compound; symmetry; system; functional; remark; result
monoclinic hafnia; P2_1/c; substitutional Mn impurity at the Hf site, charge -2, spin 5/2, about C1 symmetry, nucleus: O with 2 Hf at 1.98 to 2.05 Å and 1 Mn at 2.11 Å, 2.11 Å from the atom with the most spin; HSE06 hybrid DFT; -; "¹⁷O isotropic hyperfine coupling constant -7.56 MHz; A_dip(¹⁷O) (A∥ = A_iso + 2A_dip) -1.03 MHz; spin density integrated over the atom's Voronoi cell 0.049 electrons; net s-electron spin within the atom's projector augmented-wave sphere 0.004 electrons; p-orbital spin population in the atom's PAW sphere 0.019 electrons"
alpha-quartz silica; -; pair made of a substitutional Zr impurity at the Si site and a Si monovacancy, charge -1, spin 1/2, about C1 symmetry, nucleus: O with 1 O at 1.32 Å and 1 Zr at 2.42 Å, part of the defect and with the most spin; HSE06 hybrid DFT; -; "¹⁷O isotropic hyperfine coupling constant -51.9 MHz; A_dip(¹⁷O) (A∥ = A_iso + 2A_dip) -114 MHz; ¹⁷O nuclear quadrupole coupling e²Qq/h 17.9 MHz; quadrupole asymmetry parameter 0.62; spin density integrated over the atom's Voronoi cell 0.660 electrons; net s-electron spin within the atom's projector augmented-wave sphere 0.011 electrons"
α-aluminum oxide; R-3c; N interstitial, charge +1, spin 1, about C1 symmetry, nucleus: O with 4 Al at 1.85 to 2.00 Å, 2.34 Å from the atom with the most spin; DD-PBE0 on HSE06 geometries; "a lower, rearranged state exists; the ground state is unsure"; "¹⁷O isotropic hyperfine coupling constant -8.25 MHz; A_dip(¹⁷O) (A∥ = A_iso + 2A_dip) -3.82 MHz; ¹⁷O nuclear quadrupole coupling e²Qq/h 2.11 MHz; spin density integrated over the atom's Voronoi cell 0.040 electrons"